LDA predicts that FeCo2Ni (P4/mmm) has a magnetization M of 1.52 Bohr magnetons per atom.
r2SCAN+rVV10 gives Ti2Sn2S5Se3 (Pm) (-2.4% uniaxial strain along [100]) (remark: doubtful: the average over energy may be far from the value at the Fermi level itself, and can even change the other way) an average DOS within approximately ±0.4 eV of the Fermi level of 0.202 states/eV per atom.